Calculated properties

Cl<sub>5</sub>Cs<sub>2</sub>FIr (No. 107), (100) surface, film 3.6 angstroms in thickness by r2SCAN+D3(BJ) => E<sub>vac</sub> − E<sub>VBM</sub> 5.91 eV
L10 NiFe (P4/mmm), Sn substituting for Ni, 25% Sn by DFT-HSE06 => near-Fermi-level density of states (DOS, window half-width ≈ 0.4 eV) 0.378 states/eV per atom, DOS spin polarization near E<sub>F</sub> -39.31 %, net spin magnetic moment per cell 13.76 μB, largest single-site spin moment (m<sub>max</sub>) 3.205 μB
Al<sub>2</sub>AsIn<sub>3</sub>Sb<sub>4</sub> (No. 5), (100) surface, film 19.8 angstroms in thickness by DFT-HSE06 => E<sub>vac</sub> − E<sub>VBM</sub> 5.01 eV
PdZn3 (Pm-3m), (111) surface, 8.8 Å film by r2SCAN+rVV10 => vacuum work function 4.73 eV
TiAg4 (C2/m), Sc substituting for Ti, 1 in 6 by optB88-vdW (remark: doubtful: it includes the strain energy of another functional's geometry) => substitution energy -1.45 eV
Ga<sub>13</sub>Mg<sub>3</sub> (No. 38), Zn replacing Ga (site 3 of 7), 1 in every 26 substituted by r2SCAN+rVV10 => near-Fermi-level density of states (DOS, window half-width ≈ 0.4 eV) 0.336 states/eV per atom
HfTi3As2P2 (P3m1), C substituting for P (next to 6 Ti), 1 in 8 by DFT (LDA) (remark: doubtful: it includes the strain energy of another functional's geometry) => substitution energy 1.49 eV
IrV<sub>3</sub>Zr<sub>2</sub> (No. 166) by M06-SX (remark: doubtful: the average over energy may be far from the value at the Fermi level itself, and can even change the other way) => near-Fermi-level density of states (DOS, window half-width ≈ 0.4 eV) 0.311 states/eV per atom
Ag3Cu3P2S8 (P1), Pb substituting for Ag (site 3 of 3), 1 in 6 by DFT-HSE06 => lattice parameter a 6.348 Å, lattice constant b 6.352 Å, c-axis lattice parameter 7.989 Å, average distance from the dopant site to its 4 nearest neighbors 2.881 Å, ΔV/V (per-atom volumes) 2.606 %
Hf<sub>3</sub>N<sub>8</sub>Nb<sub>2</sub>Zr<sub>3</sub> (No. 12) by r2SCAN+SOC => near-Fermi-level density of states (DOS, window half-width ≈ 0.4 eV) 0.314 states/eV per atom
Ba<sub>2</sub>CaGa<sub>2</sub>P<sub>4</sub> (No. 12) by DFT-r2SCAN => cell volume per atom 25.1 A^3/atom
AlIn<sub>2</sub>P<sub>3</sub> (No. 8) by DFT-r2SCAN => E<sub>f</sub> -0.48 eV atom⁻¹
HgPoSe<sub>2</sub> (No. 12), ultrathin sheet, 2-layer slab by HSE06+D3 => E<sub>vac</sub> − E<sub>VBM</sub> 5.24 eV
zirconium monosilicide (No. 15) by DFT-r2SCAN => lattice parameter a 3.769 Å, lattice constant b 9.940 Å, c-axis lattice parameter 3.762 Å, theoretical density 5.622 g/cm^3, average distance from each atom to its closest neighbor 2.591 Å, average distance from Si to its 9 nearest neighbors 2.714 Å; vs lab value: ZrSi (orthorhombic): density = 5.66 g/cm³
AuBi<sub>2</sub>Cu<sub>3</sub>Sn<sub>2</sub> (No. 156) by SOGGA => near-Fermi-level density of states (DOS, window half-width ≈ 0.4 eV) 0.410 states/eV per atom
δ-Al<sub>3</sub>Pd<sub>2</sub>, Ti replacing Pd, 1 in every 18 substituted by MACE-MPA-0 (machine-learned potential) => substitution energy 2.43 eV
S<sub>5</sub>Ta (No. 11), ultrathin sheet, 2-layer slab by rVV10 => near-Fermi-level density of states (DOS, window half-width ≈ 0.2 eV) 0.313 states/eV per atom
RuNi4Al5 (P4/mmm), (110) surface, 6.2 Å film by DFT-r2SCAN => vacuum work function 4.81 eV
CaSe<sub>4</sub>Y<sub>2</sub> (No. 74), P replacing Se (4-fold site), 1 in every 32 substituted by DFT-PBEsol => substitution energy 2.68 eV
CdZn4Se4Te (Cm) by DFT-r2SCAN => lattice parameter a 7.123 Å, lattice constant b 4.112 Å, c-axis lattice parameter 17.21 Å
As<sub>5</sub>Ga<sub>2</sub>In<sub>5</sub>P<sub>2</sub> (No. 8), Cd replacing In (site 1 of 5), 1 in every 20 substituted by DFT-r2SCAN => lattice parameter a 7.242 Å, lattice constant b 4.184 Å, c-axis lattice parameter 24.18 Å, average distance from the dopant site to its 4 nearest neighbors 2.571 Å, ΔV/V (per-atom volumes) -0.098 %
SnGe3 (C2), (100) surface, 4.2 Å film, hydrogen-capped by DFT-PBEsol => excess energy per unit surface area vs. the bulk and free H<sub>2</sub> molecules 0.347 J m⁻²
HfTaTe<sub>6</sub>Zr (No. 8) by DFT (LDA) => near-Fermi-level density of states (DOS, window half-width ≈ 0.4 eV) 0.486 states/eV per atom
PdYbZn (No. 62), (001) surface, film 3.9 angstroms in thickness by PET-OMat-S (machine-learned potential) => surface energy 1.13 J m⁻²